First-principles data

Within r2SCAN, ZnMoO4 [I41/a] is found to have a volumetric mass density of 5.55 g/cm³, a formation energy ΔEcp relative to the most competing phases of 81 meV/atom and a cohesive energy Ec of 4.98 eV/atom. Experimentally, ZnMoO4 (P-1) has a density of 4.34 g/cm³.
Within r2SCAN, KBeAs [P4/nmm, No. 129] is found to have a volumetric mass density of 3.19 g/cm³, a formation energy ΔEcp relative to the most competing phases of 89 meV/atom and a cohesive energy Ec of 2.98 eV/atom.
Within r²SCAN+rVV10, NaCrS2 (sodium thiochromite) [Fd-3m, No. 227] is found to have a total magnetic moment per atom of 0.75 μB per atom.
NaAuBr4 [P-42c, No. 112] was studied in HSE06, where its calculated direct gap Eg^dir equals 2.34 eV, its volumetric mass density equals 4.11 g/cm³ and its formation energy ΔEcp relative to the most competing phases equals 9 meV/atom.
Within r²SCAN+U, LiNi2F6 [P312] is found to have a total magnetic moment per atom of 0.56 μB per atom.
Within r²SCAN+U, NiTc2O8 [P-3m1, No. 164] (remark: the magnetic order is undecided) is found to have a maximum on-site magnetic moment of 1.71 μB, a magnetisation μ0M of 0.13 T and an energy change from FM to the most stable non-FM ordering of 0.0 meV per magnetic atom.
ordered In0.5Ga0.5Te [C2/m, No. 12] was studied in HSE06 with spin-orbit coupling, where its HSE06 direct–fundamental gap difference including SOC equals 0.06 eV and its Eg(HSE06) − Eg(HSE06+SOC) equals 0.12 eV.
CaCo2N2 [Immm, No. 71] was studied in r2SCAN, where its volumetric mass density equals 5.07 g/cm³, its formation energy ΔEcp relative to the most competing phases equals 211 meV/atom, its cohesive energy Ec equals 4.44 eV/atom and its Fermi-level density of states equals 0.52 per eV per atom.